First-principles data

r2SCAN+rVV10 run on rhombohedral GeSb2Te4(0001) covered by hexagonal Si3N4(10-10) finished: work per unit area to separate the interface into two free surfaces = 0.771 J/m2, smallest cross-interface atomic separation = 2.18 Å, interface dipole Δ = 1.94 eV
r2SCAN+rVV10 run on hexagonal GaN(10-10) covered by cubic HfN(100) (remark: this method failed a lab check: work of separation) finished: work per unit area to separate the interface into two free surfaces = 2.57 J/m2
r2SCAN+rVV10 run on two-layer LuPS4 (remark: this method failed a lab check: work of separation) finished: energy per unit area required to separate the layers = 0.227 J/m2
r2SCAN+rVV10 run on Ni(001)–Y2Si2O7(110) interface (remark: this method failed a lab check: a work of adhesion's change between two substrates) finished: reversible work per unit area to separate the interface into two free surfaces = 1.34 J/m2, adhesion energy Wad (capped at twice the metal's surface energy) = 1.34 J/m2, Young's contact angle = 123 °
r2SCAN+rVV10 run on rhombohedral CaSnF6(11-20) covered by fcc Al(100), coincidence cell 3 (remark: this method failed a lab check: work of separation) finished: work per unit area to separate the interface into two free surfaces = 0.872 J/m2
r2SCAN+rVV10 run on cubic InP(111)B covered by hexagonal MoS2(0001) finished: work per unit area to separate the interface into two free surfaces = 0.351 J/m2, smallest cross-interface atomic separation = 2.62 Å, interface dipole Δ = -0.274 eV
r2SCAN+rVV10 run on fcc Cu(111) covered by cubic Ca(111) finished: work per unit area to separate the interface into two free surfaces = 2.32 J/m2, smallest cross-interface atomic separation = 2.71 Å, contact potential difference (CPD) = -1.74 eV
r2SCAN+rVV10 run on rhombohedral GeTe(11-20) covered by bcc Cr(100) (remark: this method failed a lab check: work of separation) finished: work per unit area to separate the interface into two free surfaces = 2.29 J/m2
r2SCAN+rVV10 run on fluorite CaF2(110) covered by cubic NaF(100), coincidence cell 2 finished: work per unit area to separate the interface into two free surfaces = 0.508 J/m2, smallest cross-interface atomic separation = 2.34 Å, interface dipole Δ = -0.0970 eV
r2SCAN+rVV10 run on tetragonal BaZrN2(001) covered by tetragonal InGaP2(100) [zincblende (110)] finished: work per unit area to separate the interface into two free surfaces = 0.615 J/m2, smallest cross-interface atomic separation = 2.22 Å, interface dipole Δ = 2.09 eV
r2SCAN+rVV10 run on rock-salt NaI(100) covered by fcc Pt(100) (remark: this method failed a lab check: work of separation) finished: work per unit area to separate the interface into two free surfaces = 0.898 J/m2
r2SCAN+rVV10 run on trigonal SiO2(01-11) covered by hexagonal Ru(0001), coincidence cell 3 (remark: this method failed a lab check: work of separation) finished: work per unit area to separate the interface into two free surfaces = 1.53 J/m2
r2SCAN+rVV10 run on rhombohedral GaF3(01-12) covered by monoclinic Ta2O5(111) finished: work per unit area to separate the interface into two free surfaces = 1.12 J/m2, smallest cross-interface atomic separation = 1.92 Å, interface dipole Δ = -1.77 eV
r2SCAN+rVV10 run on bilayer PtTe (remark: this method failed a lab check: work of separation) finished: energy per unit area required to separate the layers = 0.709 J/m2
r2SCAN+rVV10 run on tetragonal Zr3Ge(110) covered by hexagonal Mg(10-10), coincidence cell 3 finished: work per unit area to separate the interface into two free surfaces = 2.28 J/m2, smallest cross-interface atomic separation = 2.88 Å, contact potential difference (CPD) = -0.118 eV
r2SCAN+rVV10 run on Fm-3m Ag(111) on I4/mmm Dy2O2Te(103) (remark: this method failed a lab check: work of separation) finished: work per unit area to separate the interface into two free surfaces = 1.03 J/m2
r2SCAN+rVV10 run on tetragonal Ga2Te5(100) covered by chalcopyrite CaGeN2(110) finished: work per unit area to separate the interface into two free surfaces = 0.618 J/m2, smallest cross-interface atomic separation = 2.02 Å, interface dipole Δ = -0.504 eV
r2SCAN+rVV10 run on trigonal MgBe2N2(0001) covered by antifluorite Na2Te(111) finished: work per unit area to separate the interface into two free surfaces = 0.357 J/m2, smallest cross-interface atomic separation = 2.71 Å, interface dipole Δ = -0.168 eV
r2SCAN+rVV10 run on Fm-3m NaCl(100) on F-43m GaP(100) finished: work per unit area to separate the interface into two free surfaces = 0.452 J/m2, smallest cross-interface atomic separation = 2.94 Å, interface dipole Δ = -1.10 eV
r2SCAN+rVV10 run on cubic TiN(100) covered by α-MoB(001) finished: work per unit area to separate the interface into two free surfaces = 3.43 J/m2, smallest cross-interface atomic separation = 2.16 Å, contact potential difference (CPD) = 1.98 eV
r2SCAN+rVV10 run on rhombohedral LaAlO3(0001) covered by hexagonal BeO(0001)A finished: work per unit area to separate the interface into two free surfaces = 1.87 J/m2, smallest cross-interface atomic separation = 1.63 Å, interface dipole Δ = 0.745 eV
r2SCAN+rVV10 run on trigonal GaPO4(10-10) covered by hexagonal AlN(11-20) finished: work per unit area to separate the interface into two free surfaces = 1.52 J/m2, smallest cross-interface atomic separation = 1.70 Å, interface dipole Δ = -1.85 eV
r2SCAN+rVV10 run on Im-3m Mo(100) on I4/m Ti4O5(001) finished: work per unit area to separate the interface into two free surfaces = 3.10 J/m2, smallest cross-interface atomic separation = 2.21 Å, contact potential difference (CPD) = 1.91 eV
r2SCAN+rVV10 run on Pnma SrCO3(101) on P42/nmc ZrO2(100), fit 2 finished: work per unit area to separate the interface into two free surfaces = 1.09 J/m2, smallest cross-interface atomic separation = 2.23 Å, interface dipole Δ = -1.07 eV